Calculated properties

Task: estimate the r2SCAN+rVV10 result for bare Ru(0001) following oxygen adsorption, 11.9 × 10¹⁴ cm⁻² O added (0.76 nm² slab cell) (remark: from a provisional projection).
Answer: pre-modification mean ICOHP of the Ru-Ru back bonds that survive, at surface Ru that becomes bonded to 2 added O -1.57 eV and final-state average ICOHP of the unbroken back bonds to Ru of surface Ru atoms having 2 added O neighbors -1.30 eV